Compound & Space group & Case & Functional & Remark & Result \\
\hline
OH⁻-induced splitting of the Al–O bond in a water-solvated aluminum silicate cluster (Al(OH)$_2$(H$_2$O)-OSi(OH)$_3$) & - & hydrolysis in 1 M etchant with 3 extra explicit solvent waters & PBE0-D3(BJ)/SMD//B3LYP-D4 & this method missed its lab check; the change with temperature is unreliable; the metal has fewer neighbors than in many solids, so may react far more easily than its film; the metal may hold too few waters; ωB97M-V's barriers on metals are below measured ones; forms with a further bridge, which can be much lower, were left out & log10 of the Eyring rate per bond in s⁻¹ (80 °C, 1 mol/L of etchant) 4.1 \\
O-deficient site (V_O) with added N close to the a-HfO$_2$/a-SiO$_2$ interface & - & 5.5 angstroms inside the HfO$_2$ (amorphous) from interface 1 & HISS & one site in one model; the defect moves or rebonds away from this site; includes a wider rearrangement of the stack; an unsure charge correction; the same calculation in HSE06 missed its lab check & transition level above valence band of amorphous HfO2 (+4/0) 2.70 eV \\
clean Cu(111) & - & Cl atom (bonded to 3 Cu of the surface) of the adsorbed product of the step TaCl5 → TaCl4* + Cl*, surface coverage 1.14 nm⁻² & r2SCAN+rVV10 & the product may have lower forms & shortest bond length Cl-Cu (to the surface) 2.33 Å; longest bond length Cl-Cu (to the surface) 2.41 Å; height above the adsorbate-free surface's top heavy atom 1.9 Å \\
diamond (C) & - & O–Sn defect pair (OC–SnC), defect charge of +2 & r²SCAN & such values missed their lab check; one k-point can split like atoms by about 0.3 eV & initial-state C 1s binding-energy shift from the perfect crystal (mean over 3 atoms 2.0 Å from the defect's centre) 3.93 eV; initial-state C 1s binding-energy shift from the perfect crystal (mean over 3 atoms 2.4 Å from the defect's centre) 0.42 eV; initial-state C 1s binding-energy shift from the perfect crystal (mean over 6 atoms 2.6 Å from the defect's centre) 2.02 eV; initial-state C 1s binding-energy shift from the perfect crystal (mean over 3 atoms 3.1 Å from the defect's centre) 1.76 eV; initial-state C 1s binding-energy shift from the perfect crystal (one atom 3.4 Å from the defect's centre) 1.43 eV \\
amorphous In-Ga-Zn oxide (In:Ga:Zn = 3:2:1) & - & O atom (neighbours Ga at 1.94 Å (which has 5 O), Ga at 1.96 Å (4 O), In at 2.20 Å (4 O), In at 2.54 Å (6 O); 2.74 Å from the defect) at an O vacancy with one H 2.8 Å away (charge 0; as H on metal; the missing O was bonded to 1 In, 1 Ga and 2 Zn; the metals nearest to the vacant site are Ga at 2.0 Å, In at 2.0 Å, Zn at 2.2 Å, Zn at 2.5 Å and In at 3.6 Å) & HSE06 on r2SCAN geometries & not checked against measurements; a learned potential made the glass; it may ionize in a larger cell; this form is never the stable one in HSE06 & isotropic ¹⁷O hyperfine coupling -122 MHz; principal ¹⁷O hyperfine value (smallest in size) -104 MHz; principal ¹⁷O hyperfine value (middle in size) -105 MHz; principal ¹⁷O hyperfine value (largest in size) -157 MHz \\
chlorine substituting for oxygen in amorphous indium gallium zinc oxide (In:Ga:Zn = 4:2:3) & - & O site originally coordinated by two Ga at 1.89 and 1.92 Å and two In at 2.29 and 2.30 Å & HISS & a learned potential made the glass; not checked against measurements; one site in one model; may include the glass's own relaxation & Fermi level, counted upwards from the conduction band minimum, at which the ion takes two electrons and parts into a neutral O vacancy and a distant ion (charge +1) 0.34 eV \\
interstitial H at the coincidence interface of RuAl(110) with O-terminated α-quartz SiO2(0001) & - & one solute atom per 1.26 nm², matched at 10:6 surface cells, rotated by 0°, SiO2 strained by 1.1% and -1% & GGA-PBEsol & not checked against measurements; an idealized interface, with no sites tried inside the SiO2; the partner has distorted; the interface was relaxed in a higher electronic state & segregation energy from an interstitial site in bulk RuAl (negative if bound) (most stable site) -1.01 eV \\
amorphous oxide with a metal composition of In:Ga:Zn = 2:1:2 & - & O atom (bonded to 2 Ga and 1 Zn; 2.75 Å from the defect) at an O vacancy holding one H (charge +1; as H on metal; the missing O was bonded to 1 In, 1 Ga and 1 Zn; nearest metals Ga at 1.7 Å, In at 2.3 Å, Zn at 2.4 Å, In at 3.3 Å and Zn at 3.3 Å) & HSE06 on r2SCAN geometries & such values missed their lab check; a learned potential made the glass & quadrupole coupling C_Q of ¹⁷O 4.88 MHz \\
bare TiN(100) & - & Si atom (bonded to 2 H, and to N of the surface) of intact adsorbed SiH2, coverage 0.86 per nm² & RPBE ΔSCF on r2SCAN+rVV10 geometries & not checked against measurements & core-level Si 2p3/2 binding-energy shift (relative to Si bonded to 2 H in gaseous SiH2, after adding the adsorbate-free surface's work function) -5.19 eV \\
rutile GeO$_2$ & P4$_2$/mnm, #136 & As–vacancy defect pair (AsGe–VGe), charge -2, spin 1/2, about C1 symmetry, nucleus: Ge with 6 O at 1.74 to 1.97 Å, 1.91 Å from the atom with the most spin & HSE & the isotropic part lacks core polarization & isotropic ⁷³Ge hyperfine coupling a 10.2 MHz; axial ⁷³Ge hyperfine coupling b (A∥ = a + 2b) 0.34 MHz \\
surface reaction CHCCHCHCHCCH_ads → CHCCHCHCHCC_ads + H_ads on single-crystal Rh(100) & - & - & r2SCAN+rVV10//rev-vdW-DF2 & the same calculation in rev-vdW-DF2 missed its lab check & activation barrier from the adsorbed reactant 0.84 eV \\
wurtzite GaN & P6$_3$mc, #186 & Mn–Sc defect pair (MnGa–ScGa), q = -1, S = 5/2, approximate Cs symmetry & r2SCAN on HSE06 geometries & - & net spin on all the Ga atoms 0.13 electrons; net spin on all the Mn atoms 4.46 electrons; net spin on all the N atoms 0.39 electrons; net spin on all the Sc atoms 0.03 electrons \\
sulfur on the oxygen site near the a-HfO$_2$/1L-MoS$_2$ interface & - & 1.2 Å deep in the a-HfO$_2$ layer measured from interface 1, bonded to 3 Hf & HSE06+D3(BJ) & one site in one model; a metastable level; includes a wider rearrangement of the stack; not converged with the cell's size; this method missed its lab check & transition level above valence band of monolayer MoS2 (+4/+3) 1.98 eV; transition level below conduction band of monolayer MoS2 (+4/+3) 0.14 eV; transition level above valence band of amorphous HfO2 (+4/+3) 2.81 eV; transition level below conduction band of amorphous HfO2 (+4/+3) 2.75 eV; transition level above valence band of monolayer MoS2 (+3/+2) 0.44 eV; transition level below conduction band of monolayer MoS2 (+3/+2) 1.68 eV \\
α-cristobalite SiO$_2$(101) surface with 4.9 single silanol groups per nm² & - & Zr atom (in a molecule with no bond to the surface; bonded to 4 N) of intact adsorbed Zr(NEtMe)4, surface coverage 0.61 nm⁻² & r2SCAN ΔSCF on r2SCAN+rVV10 geometries & its lab check passed, but had no case like this; its calibration, in a metal, may not carry over; at best metastable, as a reacted form is lower; less sure for a transition metal in a compound & core-level Zr 3d5/2 binding energy (from the vacuum level of the adsorbate-free surface, calibrated to one measured line) 185.46 eV \\
the reaction N(CH3)2* → CH3NCH2* + H* on Si-terminated NbSi2(10-12) precovered with 13.7 Si per nm² & - & 1.53 nm² cell & rev-vdW-DF2 & this method missed its lab check on clean surfaces' barriers; the surface itself rearranges; the layer rearranges into a lower form than its reference; the layer has a lower arrangement that the search missed & reverse activation barrier from the separately adsorbed products 1.30 eV \\
HCOOH(ads) → CHOH(ads) + O(ads) on Ru(0001) with 1.3 nm⁻² of preadsorbed 2,3-dimethylbutadiene & - & 1.59 nm² cell, dmbd: 2,3-dimethylbutadiene & rev-vdW-DF2 & not checked against measurements; an adsorbed state may be short-lived & reaction energy (each species adsorbed separately) -0.62 eV \\
Si vacancy with added 2 H near the interface of HfSiO$_4$ on Si(001) & - & 3.1 Å deep in Si, interface 1, top HfSiO$_4$/Si(001) interface & HISS & one site in one model; one charge is only metastable; the same calculation in HSE06 missed its lab check & transition level above valence band of Si (+2/+1) -0.02 eV; transition level above valence band of Si (-1/-2) 1.82 eV \\
diamond cubic Si & Fd-3m & Ge on Si's site next to interstitial N, net spin 1 μB at charge 0 and 0 μB at charge -1, in a metastable form at charge -1 & r²SCAN & one charge would lose its carrier to a band; such values missed their lab check & emission width at 0 K (hole capture at charge -1) 0.13 eV \\
gaseous SiF4 & - & name: silicon tetrafluoride & binary-encounter-Bethe (BEB) theory on G0W0 levels//ωB97X-D3(BJ) & not checked against measurements & electron-impact ionization rate coefficient (Maxwellian electrons, kT = 2 eV) 6.8e-18 m³/s; electron-impact ionization rate coefficient (Maxwellian electrons, kT = 3 eV) 1.6e-16 m³/s; electron-impact ionization rate coefficient (Maxwellian electrons, kT = 5 eV) 2.4e-15 m³/s; electron-impact ionization rate coefficient (Maxwellian electrons, kT = 10 eV) 2.3e-14 m³/s \\
Ti$_2$AlN & P6$_3$/mmc, #194 & Sc-for-Al substitution (ScAl) & r²SCAN & - & magnetic moment of Sc 0 μB; relaxation volume 6.8 Å³; shortest Sc-Ti distance 2.87 Å; shortest Sc-Al distance 2.99 Å \\
bare β-Ga$_2$O$_3$(010) & - & ordered monolayer of the phosphonic acid C18H39O3P (R-PO(OH)2 → RPO3H* + H*, R = octadecyl, H* on a surface anion) & rev-vdW-DF2 & this kind of calculation missed its lab check; at one density or more, protons moved, so the layer isn't quite the equation's product; at one density or more, includes a rearrangement of the surface & packing density with the lowest energy per molecule (out of 1.46, 2.91 and 4.37) 1.46 molecules/nm² \\
gaseous AuO & - & name: gold monoxide & binary-encounter-Bethe (BEB) theory on G0W0 levels//ωB97X-D3(BJ) & not checked against measurements & peak total electron-impact ionization cross section 8.26 Å²; electron energy at the peak of the ionization cross section 82 eV \\
alpha-Al2O3 & R-3c & Hf on Al's site next to Zn on Al's site, charge -1, spin 1/2, about C1 symmetry, nucleus: O with 3 Al at 1.81 to 1.94 Å and 1 Hf at 2.08 Å, 2.08 Å from the atom with the most spin & r2SCAN on HSE06 geometries & in a test radical the isotropic part was over 25% off the all-electron value & isotropic ¹⁷O hyperfine coupling a -2.98 MHz; axial ¹⁷O hyperfine coupling b (A∥ = a + 2b) -6.09 MHz \\
palladium substituting for a single nickel atom 4.4 Å beneath the nickel-terminated (100) surface of delta-Ni$_2$Si & - & axes chosen so that b < a < c & RPBE on rescaled rev-vdW-DF2 geometries & the same calculation in rev-vdW-DF2 missed its lab check on pure metals; the clean slab may be magnetic & substitution energy (Pd taken from solid Pd, Ni returned to ferromagnetic solid Ni) 0.04 eV \\